Relaxed structures from a DFT study of the aqueous cleavage of the Si-Ge bond of SiH(GeH3)(OH)-GeH3 (a cluster model of SiGe) by HF2⁻ with NH4⁺; 3 further explicit waters, its parts already together

They can include metastable forms and fragments. Learned potentials proposed many of the starting structures.

The reactants' complex (2 F, 2 Ge, 19 H, 1 N, 4 O and 1 Si atoms, singlet), relaxed in B3LYP-D4 in a continuum of water:
29
pbc="F F F"
O 0.164 -1.223 1.165
Si 1.383 -1.841 0.215
Ge 3.13 -0.216 0.049
Ge 0.546 -2.422 -1.954
F -3.072 0.845 0.191
F -2.645 1.71 2.296
N -0.918 1.473 -1.348
O -2.337 -1.682 0.433
O 0.8 2.836 0.402
O 0.076 1.214 2.454
H -0.783 -1.427 0.905
H 1.938 -3.069 0.853
H 4.432 -0.885 -0.444
H 2.763 0.899 -0.952
H 3.416 0.446 1.414
H 0.113 -1.162 -2.737
H -0.681 -3.356 -1.861
H 1.634 -3.136 -2.784
H -2.856 1.325 1.344
H -1.768 1.229 -0.784
H -0.481 0.614 -1.7
H -0.234 1.996 -0.744
H -1.189 2.056 -2.146
H -2.681 -0.765 0.284
H -2.337 -2.106 -0.439
H 1.725 2.651 0.176
H 0.61 2.27 1.197
H -0.885 1.4 2.49
H 0.137 0.327 2.028

The products' complex (2 F, 2 Ge, 19 H, 1 N, 4 O and 1 Si atoms, singlet), relaxed in B3LYP-D4 in a continuum of water:
29
pbc="F F F"
O -0.84 1.146 0.511
Si -2.101 0.158 -0.034
Ge -2.218 -2.147 0.629
Ge 0.526 -0.399 3.403
F -0.994 -0.358 -1.38
F -3.15 0.678 1.247
N 1.875 0.756 -0.036
O 1.287 -1.849 -1.124
O -0.124 1.359 -3.292
O 2.303 2.265 -2.405
H 1.13 -2.51 -0.433
H -3.008 0.715 -1.067
H -0.821 -2.781 0.833
H -2.904 -3.005 -0.467
H -3.012 -2.402 1.933
H 1.06 -0.933 4.746
H -0.994 -0.613 3.337
H 0.843 1.103 3.294
H 1.205 -1.152 2.249
H 0.889 0.96 0.245
H 2.509 0.905 0.754
H 1.908 -0.236 -0.341
H 2.138 1.37 -0.838
H -1.046 1.615 1.334
H 0.409 -1.435 -1.264
H -0.086 0.859 -4.122
H -0.454 0.719 -2.623
H 1.432 1.986 -2.786
H 2.239 3.226 -2.304

An intermediate (2 F, 2 Ge, 19 H, 1 N, 4 O and 1 Si atoms, singlet), relaxed in B3LYP-D4 in a continuum of water:
29
pbc="F F F"
O 0.877 -0.375 1.198
Si 0.437 -1.783 0.358
Ge -1.512 -1.741 -1.051
Ge 1.934 -1.315 -1.666
F -0.557 -2.229 1.777
F -1.666 2.703 0.618
N 0.135 2.105 -1.359
O -2.749 -0.911 2.58
O -1.04 1.139 2.262
O 2.519 1.593 0.116
H 1.508 0.241 0.766
H 1.205 -3.048 0.554
H -1.304 -2.611 -2.317
H -1.766 -0.305 -1.58
H -2.851 -2.204 -0.415
H 2.094 -2.606 -2.543
H 3.431 -0.924 -1.391
H 1.525 -0.247 -2.741
H -0.29 0.588 1.89
H 1.053 1.976 -0.885
H 0.215 2.825 -2.084
H -0.142 1.218 -1.795
H -0.585 2.383 -0.654
H -3.425 -0.963 1.886
H -2.027 -1.505 2.272
H -1.773 0.48 2.411
H -1.389 1.966 1.393
H 3.315 1.289 -0.351
H 2.827 2.26 0.75

An intermediate (2 F, 2 Ge, 19 H, 1 N, 4 O and 1 Si atoms, singlet), relaxed in B3LYP-D4 in a continuum of water:
29
pbc="F F F"
O 0.794 -0.862 0.211
Si 0.958 -2.472 0.507
Ge -1.21 -3.366 0.939
Ge 3.179 0.806 -1.158
F 1.878 -2.655 1.845
F -0.113 3.029 1.487
N -0.094 2.678 -1.294
O -2.95 0.14 0.968
O -0.538 0.748 2.026
O -1.355 0.131 -1.283
H 1.593 -0.344 -0.209
H 1.735 -3.124 -0.571
H -1.855 -2.619 2.122
H -1.123 -4.866 1.278
H -2.094 -3.184 -0.308
H 4.364 1.524 -0.374
H 2.695 2.125 -1.931
H 4.076 0.26 -2.355
H 0.017 0.193 1.428
H 0.884 2.528 -1.59
H -0.516 3.421 -1.86
H -0.624 1.786 -1.411
H -0.105 2.943 -0.289
H -3.176 -0.771 1.211
H -2.536 0.068 0.075
H -1.471 0.538 1.745
H -0.302 2.021 1.739
H -1.518 -0.36 -2.102
H -0.593 -0.316 -0.849
